Calculated properties

crystal; system; functional; remark; core-level W 4f7/2 binding energy (from the Fermi level, calibrated to one measured line) [eV]; core-level W 4f7/2 binding-energy shift (relative to the substrate's own line) [eV]
W(110) (clean surface); "surface W atom (bonded to 10 W, and to Si of the adsorbate; level with the adsorbate-free surface's top heavy atom) beside the adsorbed product of the step SiCl4 → SiCl3* + Cl*, adsorption density 0.88 nm⁻²"; RPBE ΔSCF on r2SCAN+rVV10 geometries; "its lab check passed, but had no case like this; the product may have lower forms"; 30.90; -0.49